Computed values

When tetragonal Ca3CuN2O (P4/mmm, no. 123) (+3% uniaxial strain along [001]) is calculated with r2SCAN+D3(BJ), the volume per atom is 14.9 Å^3/atom.

When MgPb2 (Pnma) is calculated with hybrid DFT (HSE06), the volume per atom is 27.9 Å^3/atom.